DFT results

When the ZrNCl/PtTeS vdW heterojunction is calculated with r2SCAN+rVV10, the areal binding energy is 13.0 meV/Å^2, the separation between the two sheets is 3.34 angstrom and the interface dipole is -0.118 eV.
We ran r2SCAN+rVV10 on WSe2 on In2Se3-tet and found that its areal binding energy is 14.6 meV/Å^2, its separation between the two sheets is 3.51 angstrom and its interface dipole is -0.0204 eV.
We ran r2SCAN+rVV10 on the MoxW1−xTe2 (x = 0.5)/MoSe2 vdW heterojunction and found that its areal binding energy is 17.4 meV/Å^2, its separation between the two sheets is 3.70 angstrom and its interface dipole is -0.0958 eV.
When MoS2 on MoTeS is calculated with r2SCAN+rVV10, the areal binding energy is 17.7 meV/Å^2, the separation between the two sheets is 3.37 angstrom and the interface dipole is -0.0283 eV.
When the PtTeSe/PtSTe vdW heterojunction is calculated with r2SCAN+rVV10, the areal binding energy is 15.2 meV/Å^2, the separation between the two sheets is 3.56 angstrom and the interface dipole is 0.326 eV.
When CdCl2 on PtTe2 is calculated with r2SCAN+rVV10, the areal binding energy is 10.9 meV/Å^2, the separation between the two sheets is 3.57 angstrom and the interface dipole is -0.0463 eV.
When the MoO3/phosphorene vdW heterojunction is calculated with r2SCAN+rVV10 (remark: unreliable, as it has next to no gap), the areal binding energy is 14.5 meV/Å^2 and the separation between the two sheets is 3.01 angstrom.
When the PbI2/WS2 vdW heterojunction is calculated with r2SCAN+rVV10, the areal binding energy is 11.9 meV/Å^2, the separation between the two sheets is 3.57 angstrom and the interface dipole is -0.0548 eV.
When the SrFI/SiH vdW heterojunction is calculated with r2SCAN+rVV10, the areal binding energy is 6.71 meV/Å^2, the separation between the two sheets is 2.95 angstrom and the interface dipole is -0.0305 eV.
When CdI2 on WSSe is calculated with r2SCAN+rVV10, the areal binding energy is 12.9 meV/Å^2, the separation between the two sheets is 3.71 angstrom and the interface dipole is -0.0472 eV.
We ran r2SCAN+rVV10 on the MoSe2/In2Se3-oct vdW heterojunction and found that its areal binding energy is 15.4 meV/Å^2, its separation between the two sheets is 3.46 angstrom and its interface dipole is -0.175 eV.
We ran r2SCAN+rVV10 on the CaFI/HfSeS vdW heterojunction and found that its areal binding energy is 11.1 meV/Å^2, its separation between the two sheets is 3.61 angstrom and its interface dipole is -0.0582 eV.
We ran r2SCAN+rVV10 on the MgBr2/In2Se3-oct vdW heterojunction and found that its areal binding energy is 10.1 meV/Å^2, its separation between the two sheets is 3.60 angstrom and its interface dipole is -0.0815 eV.
When the WSi2N4/PtSeTe vdW heterojunction is calculated with r2SCAN+rVV10, the areal binding energy is 16.6 meV/Å^2, the separation between the two sheets is 3.56 angstrom and the interface dipole is -0.198 eV.
When the Ca(OH)2/WSe2 vdW heterojunction is calculated with r2SCAN+rVV10, the areal binding energy is 13.6 meV/Å^2, the separation between the two sheets is 2.46 angstrom and the interface dipole is -0.139 eV.
We ran r2SCAN+rVV10 on the PtTeS/BiClTe vdW heterojunction and found that its areal binding energy is 13.5 meV/Å^2, its separation between the two sheets is 3.42 angstrom and its interface dipole is 0.271 eV.
We ran r2SCAN+rVV10 on the In2Se3-oct/PtO2 vdW heterojunction and found that its areal binding energy is 14.6 meV/Å^2, its separation between the two sheets is 3.00 angstrom and its interface dipole is -0.144 eV.
When the PtTeSe/antimonene vdW heterojunction is calculated with r2SCAN+rVV10, the areal binding energy is 14.8 meV/Å^2, the separation between the two sheets is 3.43 angstrom and the interface dipole is 0.374 eV.
When the AlOCl/GaS vdW heterojunction is calculated with r2SCAN+rVV10, the areal binding energy is 11.2 meV/Å^2, the separation between the two sheets is 3.35 angstrom and the interface dipole is -0.0770 eV.
We ran r2SCAN+rVV10 on SnSe2 on Mo0.75W0.25S2 and found that its areal binding energy is 15.1 meV/Å^2, its separation between the two sheets is 3.45 angstrom and its interface dipole is -0.0286 eV.
When the SnS/BiTeBr vdW heterojunction is calculated with r2SCAN+rVV10 (remark: unreliable, as it has next to no gap), the areal binding energy is 13.0 meV/Å^2, the separation between the two sheets is 3.35 angstrom and the interface dipole is -0.142 eV.
When the WS2/WSeTe vdW heterojunction is calculated with r2SCAN+rVV10, the areal binding energy is 17.9 meV/Å^2, the separation between the two sheets is 3.72 angstrom and the interface dipole is 0.0863 eV.
We ran r2SCAN+rVV10 on Bi2Te3 on phosphorene and found that its areal binding energy is 16.7 meV/Å^2, its separation between the two sheets is 3.48 angstrom and its interface dipole is -0.0457 eV.
We ran r2SCAN+rVV10 on the BiTeBr/phosphorene vdW heterojunction (remark: unreliable, as it has next to no gap) and found that its areal binding energy is 12.8 meV/Å^2, its separation between the two sheets is 3.43 angstrom and its interface dipole is -0.00269 eV.
When the SnS/MoTe2 vdW heterojunction is calculated with r2SCAN+rVV10, the areal binding energy is 19.6 meV/Å^2, the separation between the two sheets is 3.57 angstrom and the interface dipole is 0.0223 eV.
When the ScOBr/MoxW1−xTe2 (x = 0.5) vdW heterojunction is calculated with r2SCAN+rVV10, the areal binding energy is 12.1 meV/Å^2, the separation between the two sheets is 3.72 angstrom and the interface dipole is -0.0836 eV.
We ran r2SCAN+rVV10 on GaSe on PdS2 and found that its areal binding energy is 13.7 meV/Å^2, its separation between the two sheets is 3.36 angstrom and its interface dipole is -0.0380 eV.